## Li2P3 (C2/m)
r2SCAN meta-GGA results
energy spacing of the two uppermost valence bands: 0.83 eV

## RbCdScSe3 (P2_1/m, no. 11)
r²SCAN+rVV10 results
energy spacing of the two uppermost valence bands: 0.00 eV